Task: estimate the r2SCAN+rVV10 shifted to the HSE06 gap result for Tl6PbBr8 (R-3).
Answer: photon energy hν at the 1 per micron onset of direct absorption 3.66 eV, computed absorption edge offset above E$_g$ 0.04 eV, photon energy hν at the 10 per micron onset of direct absorption 3.79 eV, direct absorption coefficient at 589 nm 0.00 per μm and photovoltaic efficiency limit of a 0.5 μm film from direct optical transitions 0.7 %

Q: What does r2SCAN+rVV10 shifted to the HSE06 gap give for C10H8F6N8O (Cc)?
A: The photon energy hν at the 1 per micron onset of direct absorption is 4.73 eV, the computed absorption edge offset above E$_g$ is 0.68 eV, the photon energy hν at the 10 per micron onset of direct absorption is 4.78 eV, the direct absorption coefficient at 589 nm is 0.00 per μm and the photovoltaic efficiency limit of a 0.5 μm film from direct optical transitions is 0.0 %.

Task: estimate the r2SCAN shifted to the HSE06 gap result for Ba$_2$YTaO$_6$ (C2/m).
Answer: photon energy hν at the 1 per micron onset of direct absorption 5.30 eV, computed absorption edge offset above E$_g$ 0.23 eV, photon energy hν at the 10 per micron onset of direct absorption 5.57 eV, direct absorption coefficient at 589 nm 0.00 per μm and photovoltaic efficiency limit of a 0.5 μm film from direct optical transitions 0.0 %

Q: What does r2SCAN+rVV10 shifted to the HSE06 gap give for BaSr$_2$PbBr$_8$ (Pmmm)?
A: The photon energy hν at the 1 per micron onset of direct absorption is 4.68 eV, the computed absorption edge offset above E$_g$ is 0.11 eV, the photon energy hν at the 10 per micron onset of direct absorption is 4.91 eV, the direct absorption coefficient at 589 nm is 0.00 per μm and the photovoltaic efficiency limit of a 0.5 μm film from direct optical transitions is 0.0 %.

Q: What does r2SCAN shifted to the HSE06 gap give for Ag$_2$BeSiS$_4$ (I$\bar{4}$)?
A: The photon energy hν at the 1 per micron onset of direct absorption is 3.72 eV, the computed absorption edge offset above E$_g$ is 0.33 eV, the photon energy hν at the 10 per micron onset of direct absorption is 4.28 eV, the direct absorption coefficient at 589 nm is 0.00 per μm and the photovoltaic efficiency limit of a 0.5 μm film from direct optical transitions is 0.6 %.

Task: estimate the r2SCAN+U+rVV10 shifted to the HSE06 gap result for Mn(N2H5)Cl3·2H2O (P21/c).
Answer: photon energy hν at the 1 per micron onset of direct absorption 5.92 eV, computed absorption edge offset above E$_g$ 0.35 eV, photon energy hν at the 10 per micron onset of direct absorption 7.14 eV, direct absorption coefficient at 589 nm 0.00 per μm and photovoltaic efficiency limit of a 0.5 μm film from direct optical transitions 0.0 %

Task: estimate the r2SCAN+rVV10 shifted to the HSE06 gap result for CaBiO$_2$(NO$_3$) (Imm2).
Answer: photon energy hν at the 1 per micron onset of direct absorption 3.81 eV, computed absorption edge offset above E$_g$ 0.12 eV, photon energy hν at the 10 per micron onset of direct absorption 4.05 eV, direct absorption coefficient at 589 nm 0.00 per μm and photovoltaic efficiency limit of a 0.5 μm film from direct optical transitions 0.2 %

Task: estimate the r2SCAN shifted to the HSE06 gap result for KTlSnF$_6$ (P$\bar{3}$1c).
Answer: photon energy hν at the 1 per micron onset of direct absorption 5.75 eV, computed absorption edge offset above E$_g$ 0.15 eV, photon energy hν at the 10 per micron onset of direct absorption 6.05 eV, direct absorption coefficient at 589 nm 0.00 per μm and photovoltaic efficiency limit of a 0.5 μm film from direct optical transitions 0.0 %